First-principles data

compound & space group & theory & result & measured \\
\hline
Nb2In7C & P-3m1 & DFT (PBEsol) & mass density 7.83 g cm⁻³; electronic density of states at the Fermi level N(EF) 0.45 per eV per atom & - \\
ScRbI3 & P6_3/mmc, #194 & r²SCAN+rVV10 & mass density 4.43 g cm⁻³; energy of cohesion 3.35 eV atom⁻¹; electronic density of states at the Fermi level N(EF) 0.41 per eV per atom & - \\
CsTa3Te3 & Immm & r²SCAN+rVV10 & mass density 8.21 g cm⁻³; energy above the lowest-energy combination of other phases 111 meV per atom; energy of cohesion 5.22 eV atom⁻¹; electronic density of states at the Fermi level N(EF) 0.13 per eV per atom & - \\
Sn2TeCl2 & P-3m1, #164 & r²SCAN+rVV10 & mass density 4.84 g cm⁻³; energy above the lowest-energy combination of other phases 80 meV per atom; energy of cohesion 3.18 eV atom⁻¹ & - \\
Li2TiTeO6 & Pnn2 & r²SCAN+rVV10 & mass density 4.59 g cm⁻³; energy above the lowest-energy combination of other phases -18 meV per atom; energy of cohesion 5.02 eV atom⁻¹ & - \\
Cu2YNaAs2 & P-3m1, #164 & DFT (r2SCAN) & mass density 5.54 g cm⁻³; energy above the lowest-energy combination of other phases 4 meV per atom; energy of cohesion 3.91 eV atom⁻¹; electronic density of states at the Fermi level N(EF) 0.11 per eV per atom & - \\
emplectite (CuBiS2) & - & r²SCAN+D4 & mass density 6.46 g cm⁻³; energy above the lowest-energy combination of other phases -4 meV per atom & density = 6.38 g/cm³ (emplectite, 298 K) \\
Li10B8C & P-6m2, #187 & DFT (r2SCAN) & mass density 1.47 g cm⁻³; energy above the lowest-energy combination of other phases 49 meV per atom; energy of cohesion 4.04 eV atom⁻¹; electronic density of states at the Fermi level N(EF) 0.15 per eV per atom & - \\
Cu2CaH4 & P4/mmm, #123 & DFT (r2SCAN) & mass density 3.50 g cm⁻³; energy of cohesion 2.86 eV atom⁻¹; electronic density of states at the Fermi level N(EF) 0.067 per eV per atom & - \\
Al6MgTe2 & P-4m2, #115 & DFT (PBEsol) & mass density 3.67 g cm⁻³; electronic density of states at the Fermi level N(EF) 0.33 per eV per atom & - \\
silver tricyanomethanide (AgC4N3) & Fdd2, #43 & DFT (r2SCAN) & mass density 2.51 g cm⁻³; energy above the lowest-energy combination of other phases 515 meV per atom; energy of cohesion 5.45 eV atom⁻¹ & - \\
Al3Ca2O6 & I-43m, #217 & DFT (r2SCAN) & mass density 2.35 g cm⁻³; energy above the lowest-energy combination of other phases 55 meV per atom; energy of cohesion 6.07 eV atom⁻¹ & - \\
BaTa2V2O11 & Cm & DFT (r2SCAN) & mass density 5.14 g cm⁻³; energy above the lowest-energy combination of other phases -21 meV per atom; energy of cohesion 6.65 eV atom⁻¹ & - \\
tantalum dihydride (TaH2) & P6_3mc, #186 & DFT (r2SCAN) & mass density 13.19 g cm⁻³; electronic density of states at the Fermi level N(EF) 0.21 per eV per atom & - \\
KNa2(BF4)3 & C222 & r²SCAN+rVV10 & mass density 2.16 g cm⁻³; energy above the lowest-energy combination of other phases 39 meV per atom; energy of cohesion 5.01 eV atom⁻¹ & - \\
Ca2AgPI2 & P63/mmc & r²SCAN+rVV10 & mass density 4.39 g cm⁻³; energy of cohesion 3.68 eV atom⁻¹ & - \\